First-principles data

At the MS-PBEl level, B2 AlRu shows a DOS near EF (about ±0.4 eV) of 0.745 states/eV per atom.